DFT results

Experiment gives BeO (P63mc) a band gap of 10.4 eV. r²SCAN+rVV10 predicts that the beryllium oxide BeO (P4_2/mnm, #136) has a theoretical VBM–CBM gap of 8.03 eV.

HISS gives intermetallic PtRh (Pmmn, #59) a theoretical VBM–CBM gap of 0.00 eV.